Simulation summary

Compound, Symmetry, Case, Theory, Remark, Result, lab value
HfZrTi4N6, C2/m, -, SevenNet-0 (machine-learned potential), -, wavenumber of the lowest-lying optical phonon at the Brillouin zone centre (negative if imaginary) 103.5 cm-1, -
orthorhombic MoNb₃O₈, C222, -, SevenNet-0 (machine-learned potential), doubtful: it relaxed to a cell whose proportions differ from the given one's by over 8%, wavenumber of the lowest-lying optical phonon at the Brillouin zone centre (negative if imaginary) 57.73 cm-1, -
trigonal Zn₂HgBeS₄, P3m1, -, GGA-PBE, -, wavenumber of the lowest-lying optical phonon at the Brillouin zone centre (negative if imaginary) 33.96 cm-1, -
cubic ZrNF, F4̄3m, -, PBE+U, -, wavenumber of the lowest-lying optical phonon at the Brillouin zone centre (negative if imaginary) 258.4 cm-1, -
trigonal ordered W₀.₅Mo₀.₅N, P3̄m1, -, optB88-vdW, -, wavenumber of the lowest-lying optical phonon at the Brillouin zone centre (negative if imaginary) 130.3 cm-1, -
ordered W₀.₅Mo₀.₅S₂, -, "two-dimensional crystal, isotropic in-plane strain of +0.75%", LDA, -, wavenumber of the lowest-lying optical phonon at the Brillouin zone centre (negative if imaginary) 143.6 cm-1, -
SnPb3Te4, Pm-3m, -, GGA-PBEsol, -, wavenumber of the lowest-lying optical phonon at the Brillouin zone centre (negative if imaginary) 14.85 cm-1, -
tetragonal BiOI, P4/nmm, -, PBE+D3(BJ), -, "wavenumber of the lowest-lying optical phonon at the Brillouin zone centre (negative if imaginary) 51.79 cm-1; mean high-frequency relative permittivity 7.934; n_avg (long-wavelength limit, mean over directions) 2.817", -
hexagonal Na₆SbBi, P6̄m2, -, GGA-PBE, -, wavenumber of the lowest-lying optical phonon at the Brillouin zone centre (negative if imaginary) 38.63 cm-1, -
tetragonal VInO₄, I4₁/a, using the YVO₄ cell parameters, GGA-PBEsol, -, "wavenumber of the lowest-lying optical phonon at the Brillouin zone centre (negative if imaginary) 105.0 cm-1; mean high-frequency relative permittivity 6.018; n_avg (long-wavelength limit, mean over directions) 2.453", -
ZB InP, -, -2.25% axial strain along [110] at fixed cross-section, optB88-vdW, -, wavenumber of the lowest-lying optical phonon at the Brillouin zone centre (negative if imaginary) 292.5 cm-1, -
rhombohedral CsBrF₆, R3̄, "ε_[0001] = -2.25%, uniaxial", GGA-PBEsol, -, "wavenumber of the lowest-lying optical phonon at the Brillouin zone centre (negative if imaginary) 37.96 cm-1; mean high-frequency relative permittivity 2.418; n_avg (long-wavelength limit, mean over directions) 1.555; Δn (ne − no) 0.029", -
orthorhombic SnSc₂O₅, Cmcm, -, SevenNet-0 (machine-learned potential), -, wavenumber of the lowest-lying optical phonon at the Brillouin zone centre (negative if imaginary) 97.98 cm-1, -
Co4InAl, P-6m2, -, PET-OMat-S (machine-learned potential), -, wavenumber of the lowest-lying optical phonon at the Brillouin zone centre (negative if imaginary) -133.0 cm-1, -
trigonal Mg₃Cd₃SSe₅, P3m1, -, GGA-PBE, -, wavenumber of the lowest-lying optical phonon at the Brillouin zone centre (negative if imaginary) 25.00 cm-1, -
hexagonal PtMoS₄, P6̄m2, -, rVV10, -, wavenumber of the lowest-lying optical phonon at the Brillouin zone centre (negative if imaginary) 22.67 cm-1, -
Zn2AsBr, R3m, "+2.25% uniaxial strain along [11-20], other dimensions held", PET-OMAD-S (machine-learned potential), -, wavenumber of the lowest-lying optical phonon at the Brillouin zone centre (negative if imaginary) 36.59 cm-1, -
trigonal Mg₂CaN₂, P3̄m1, -, GGA-PBE, -, wavenumber of the lowest-lying optical phonon at the Brillouin zone centre (negative if imaginary) 178.2 cm-1, -
L12 Ru₃Nb, Pm3̄m, 2.5 GPa, GGA-PBEsol, -, wavenumber of the lowest-lying optical phonon at the Brillouin zone centre (negative if imaginary) 146.2 cm-1, -
SbNbO4, P-1, on the lattice of AsNbO4, GGA-PBEsol, -, "wavenumber of the lowest-lying optical phonon at the Brillouin zone centre (negative if imaginary) 53.24 cm-1; mean high-frequency relative permittivity 6.157; n_avg (long-wavelength limit, mean over directions) 2.481", "unstrained SbNbO4 (stibiocolumbite, Pna21): refractive index = 2.4588 (at 589 nm, greatest principal value, natural mineral, may contain Ta)"
orthorhombic Ti₃NbSi₄, Pmmm, -, PET-MAD-S 1.6 (machine-learned potential), -, wavenumber of the lowest-lying optical phonon at the Brillouin zone centre (negative if imaginary) -55.44 cm-1, -
trigonal AlGaAsSb, P3m1, 1 GPa, CHGNet 0.3.0 (machine-learned potential), -, wavenumber of the lowest-lying optical phonon at the Brillouin zone centre (negative if imaginary) 37.65 cm-1, -
orthorhombic PtAs₂, Pnnm, -, GGA-PBEsol, -, wavenumber of the lowest-lying optical phonon at the Brillouin zone centre (negative if imaginary) 94.47 cm-1, -
Ir8GeSi7, Cm, -, MACE-MPA-0 (machine-learned potential), -, wavenumber of the lowest-lying optical phonon at the Brillouin zone centre (negative if imaginary) 33.05 cm-1, -